hybrid DFT (HSE06) predicts that Eu2SbH (space group P4/nmm, No. 129) has a calculated least direct gap of 0.61 eV.
hybrid DFT (HSE06) gives C15H8BrCl2FO (space group Pc, No. 7) a calculated least direct gap of 3.33 eV and a calculated band gap with spin-orbit coupling of 3.29 eV.
hybrid DFT (HSE06) gives Sr(HSeO3)2 (space group P-1) a calculated least direct gap of 5.87 eV and a calculated band gap with spin-orbit coupling of 5.79 eV.
hybrid DFT (HSE06) predicts that EuAl2Se4 (space group Cccm, No. 66) has a calculated least direct gap of 3.09 eV.
hybrid DFT (HSE06) predicts that K2NiH6 (space group Fm-3m, No. 225) has a calculated least direct gap of 4.70 eV and a calculated band gap with spin-orbit coupling of 4.55 eV.
hybrid DFT (HSE06) gives C14H22CoN4O12 (space group P-1) a calculated least direct gap of 3.99 eV.
hybrid DFT (HSE06) predicts that Cs2Pd3S4 (space group Fmmm, No. 69) has a calculated least direct gap of 2.49 eV and a calculated band gap with spin-orbit coupling of 2.34 eV.
hybrid DFT (HSE06) gives Ba2AuO3 (space group Cmcm) a calculated least direct gap of 3.50 eV, a calculated band gap with spin-orbit coupling of 3.25 eV and a calculated least direct gap with spin-orbit coupling of 3.35 eV.
hybrid DFT (HSE06) gives CsP15 (space group P-1, No. 2) a calculated least direct gap of 2.14 eV and a calculated band gap with spin-orbit coupling of 2.01 eV.
hybrid DFT (HSE06) predicts that MnHCO3 (space group P21/c, No. 14) has a calculated least direct gap of 3.16 eV.
r²SCAN+rVV10 predicts that Co(IO3)2·4H2O (space group P21/c) has a calculated least direct gap of 1.97 eV and a calculated band gap with spin-orbit coupling of 1.94 eV.
hybrid DFT (HSE06) gives Sr3NiRu2O9 (space group P-3m1) a calculated least direct gap of 2.49 eV.